First-principles data

Crystal & Space group & Case & Theory & Remark & Result & experiment \\
\hline
MoWZr2N4 & Cm, No. 8 & - & WC & doubtful: the average over energy may be far from the value at the Fermi level itself, and can even change the other way & density of states within about 0.2 eV of the Fermi level 0.315 states/eV per atom & - \\
beta-SrSi2 & - & - & GGA-PBE & - & density of states within about 0.2 eV of the Fermi level 0.294 states/eV per atom & - \\
CoFeB2 & P2_1/m, No. 11 & - & SCAN & - & density of states within about 0.2 eV of the Fermi level 0.430 states/eV per atom; spin polarisation near the Fermi level -56.42 %; largest spin moment on one atom 1.617 μB & - \\
Si4GeSn3 & Cm, No. 8 & (001) plane strained biaxially by -4.5%, remaining dimensions unchanged & r²SCAN & - & density of states within about 0.2 eV of the Fermi level 0.155 states/eV per atom; energy relative to the unstrained cell 56.17 meV/atom; mean in-plane stress, positive in tension -8.291 GPa & - \\
RhIr3 & C2/m, No. 12 & applied [100]–[010] shear of +2.25% & GGA-PBE & - & density of states within about 0.2 eV of the Fermi level 1.037 states/eV per atom; energy relative to the unstrained cell 3.682 meV/atom; shear stress 3.563 GPa & - \\
Mn2AsP2 & P6_3/mmc, No. 194 & - & optB88-vdW & - & density of states within about 0.2 eV of the Fermi level 0.720 states/eV per atom & - \\
HfVN2 & P-6m2 & - & RPBE & - & density of states within about 0.2 eV of the Fermi level 0.424 states/eV per atom & - \\
NbS2 & P-3m1 & at 8 GPa & rVV10 & - & density of states within about 0.2 eV of the Fermi level 0.465 states/eV per atom; mean Fermi velocity 5.584 10⁵ m/s & - \\
SbBN2 & Pmma, No. 51 & - & optB86b-vdW & - & density of states within about 0.2 eV of the Fermi level 0.472 states/eV per atom & - \\
Pb4HgPd & I422, No. 97 & - & rSCAN & - & density of states within about 0.2 eV of the Fermi level 0.394 states/eV per atom & - \\
Fe & Fm-3m, No. 225 & - & GGA-PBEsol & doubtful & density of states within about 0.2 eV of the Fermi level 1.638 states/eV per atom; mean Fermi velocity 3.709 10⁵ m/s; shear modulus (Hill average) 193.2 GPa; Young's modulus (Hill average) 481.8 GPa; elastic constant C11 470.9 GPa; elastic constant C12 240.4 GPa & Fe (Im-3m): shear modulus 83 GPa (298 K), Young's modulus 210 GPa (welded) \\
NbTiN2 & P4/mmm, No. 123 & - & GGA-PBE & - & density of states within about 0.2 eV of the Fermi level 0.458 states/eV per atom; mean Fermi velocity 7.935 10⁵ m/s & - \\
AgFe & R-3m, No. 166 & -0.8% (10-10) biaxial strain & LDA & - & density of states within about 0.2 eV of the Fermi level 0.994 states/eV per atom; mean Fermi velocity 3.617 10⁵ m/s; spin polarisation near the Fermi level -68.18 %; largest spin moment on one atom 2.726 μB & - \\
Co6WTa & Fm-3m, No. 225 & - & GGA-PBEsol & doubtful: the average over energy may be far from the value at the Fermi level itself, and can even change the other way & density of states within about 0.2 eV of the Fermi level 0.913 states/eV per atom & - \\
MoZrGeSi3 & Amm2, No. 38 & lattice parameters set to WMoGeSi3 values & GGA-PBE & - & density of states within about 0.2 eV of the Fermi level 0.378 states/eV per atom & - \\
HfSeTe & P-6m2, No. 187 & - & r²SCAN & - & density of states within about 0.2 eV of the Fermi level 0.236 states/eV per atom & - \\